Compound, Space group, Case, Method, Total spin magnetic moment of the cell [Bohr magnetons], Maximum site-projected spin moment [Bohr magnetons]
Sc₂O₃, R3̄c, "lead incorporated on the scandium sublattice (Pb_Sc), 3.57% Pb substitution", PBE, 1, 0.141